{"compound": "Pd₁₃Te₃(100) on SrSe(100)", "method": "r²SCAN+rVV10", "shortest interatomic distance across the interface [angstrom]": 2.62, "interface dipole potential [eV]": 1.54}
{"compound": "NbP(101) on CaP(101̄0)", "method": "r²SCAN+rVV10", "shortest interatomic distance across the interface [angstrom]": 2.17, "interface dipole potential [eV]": 1.99}
{"compound": "SmRh(110) on RbH(110)", "method": "r²SCAN+rVV10", "shortest interatomic distance across the interface [angstrom]": 1.72, "interface dipole potential [eV]": 2.83}
{"compound": "Pd₁₆S₇(110) on BP(110)", "method": "r²SCAN+rVV10", "shortest interatomic distance across the interface [angstrom]": 1.97, "interface dipole potential [eV]": -0.62}
{"compound": "Pm-3m Sc3InN(100) on Fddd Ag2SeO4(001)", "method": "r²SCAN+rVV10", "shortest interatomic distance across the interface [angstrom]": 2.01, "interface dipole potential [eV]": -2.11}
{"compound": "Ir(100) on MgS(100)", "method": "r²SCAN+rVV10", "shortest interatomic distance across the interface [angstrom]": 2.42, "interface dipole potential [eV]": 2.34}
{"compound": "CuAu₃(100) on SrWO₄(001)", "method": "r²SCAN+rVV10", "shortest interatomic distance across the interface [angstrom]": 2.02, "interface dipole potential [eV]": 1.21}
{"compound": "I4/mmm TiAl3(101) on F-43m InSb(110)", "method": "r²SCAN+rVV10", "shortest interatomic distance across the interface [angstrom]": 2.66, "interface dipole potential [eV]": 0.24}
{"compound": "Fm-3m Au(111) on Cmce BaSiN2(010)", "method": "r²SCAN+rVV10", "shortest interatomic distance across the interface [angstrom]": 3.31, "interface dipole potential [eV]": 3.38}
{"compound": "MnAl(001) on TaAs(001)", "method": "r²SCAN+rVV10", "shortest interatomic distance across the interface [angstrom]": 2.47}
{"compound": "MgIn₂S₄(100) on SrBi₂Ta₂O₉(100)", "method": "r²SCAN+rVV10", "shortest interatomic distance across the interface [angstrom]": 1.93, "interface dipole potential [eV]": 0.51}
{"compound": "R-3m PtCoO2(0001) on P63/mmc BN(0001)", "method": "r²SCAN+rVV10", "shortest interatomic distance across the interface [angstrom]": 2.08, "interface dipole potential [eV]": 1.72}
{"compound": "P42/n Zr3Ge(110) on P63/mmc WS2(0001)", "method": "r²SCAN+rVV10", "shortest interatomic distance across the interface [angstrom]": 2.47, "interface dipole potential [eV]": -0.75}
{"compound": "Co₂MnSi(111) on CsN₃(100)", "method": "r²SCAN+rVV10", "shortest interatomic distance across the interface [angstrom]": 1.96}
{"compound": "P4/mcc TaTe4(110) on R-3c GaBO3(10-14)", "method": "r²SCAN+rVV10", "shortest interatomic distance across the interface [angstrom]": 3.03, "interface dipole potential [eV]": -0.80}
{"compound": "R-3m PtTe(0001) on Pnnm FeSe2(010)", "method": "r²SCAN+rVV10", "shortest interatomic distance across the interface [angstrom]": 3.05, "interface dipole potential [eV]": -0.28}
{"compound": "Na(110) on YCrO₃(100)", "method": "r²SCAN+rVV10", "shortest interatomic distance across the interface [angstrom]": 2.24, "interface dipole potential [eV]": -1.13}
{"compound": "FeCo(110) on trigonal La₂O₃(011̄1)", "method": "r²SCAN+rVV10", "shortest interatomic distance across the interface [angstrom]": 1.91, "interface dipole potential [eV]": 2.21}
{"compound": "ThTe(100) on KNdS₂(101̄4)", "method": "r²SCAN+rVV10", "shortest interatomic distance across the interface [angstrom]": 2.86, "interface dipole potential [eV]": 1.42}
{"compound": "NiSi₂(111) on BaO₂(001)", "method": "r²SCAN+rVV10", "shortest interatomic distance across the interface [angstrom]": 1.56, "interface dipole potential [eV]": -0.21}
{"compound": "Nb(110) on orthorhombic CsPbBr₃(010)", "method": "r²SCAN+rVV10", "shortest interatomic distance across the interface [angstrom]": 2.63, "interface dipole potential [eV]": -0.27}
{"compound": "ErMg(111) on CaMg₂N₂(0001)", "method": "r²SCAN+rVV10", "shortest interatomic distance across the interface [angstrom]": 2.20, "interface dipole potential [eV]": 1.11}
{"compound": "VN(100) on SrIn₂O₄(100)", "method": "r²SCAN+rVV10", "shortest interatomic distance across the interface [angstrom]": 1.78, "interface dipole potential [eV]": -0.39}
{"compound": "TiH₂(101) on AlGaAs₂(112) [zincblende (110)]", "method": "r²SCAN+rVV10", "shortest interatomic distance across the interface [angstrom]": 1.84, "interface dipole potential [eV]": -0.15}
{"compound": "Pd₂Si(112̄1) on AlN(112̄0)", "method": "r²SCAN+rVV10", "shortest interatomic distance across the interface [angstrom]": 1.76, "interface dipole potential [eV]": 0.92}
{"compound": "MnGa(001) on CuBSe₂(101)", "method": "r²SCAN+rVV10", "shortest interatomic distance across the interface [angstrom]": 2.49}
{"compound": "ScGe₂(010) on SiC(100) [F4̄3m]", "method": "r²SCAN+rVV10", "shortest interatomic distance across the interface [angstrom]": 1.95}
{"compound": "MoSi₂(101) on ZnAs(001)", "method": "r²SCAN+rVV10", "shortest interatomic distance across the interface [angstrom]": 2.41, "interface dipole potential [eV]": 0.56}
{"compound": "Pm-3m KTaO3(100) on I-42d MgGeP2(001)", "method": "r²SCAN+rVV10", "shortest interatomic distance across the interface [angstrom]": 1.89}
{"compound": "Nb₂Se₃(101̄) on Ca₃SnO(110)", "method": "r²SCAN+rVV10", "shortest interatomic distance across the interface [angstrom]": 2.83, "interface dipole potential [eV]": 2.50}
{"compound": "LaMg₂(100) on NaF(100)", "method": "r²SCAN+rVV10", "shortest interatomic distance across the interface [angstrom]": 2.11, "interface dipole potential [eV]": 2.09}
{"compound": "Im-3m Mo(110) on P-3m1 HfS2(0001)", "method": "r²SCAN+rVV10", "shortest interatomic distance across the interface [angstrom]": 2.39, "interface dipole potential [eV]": -0.50}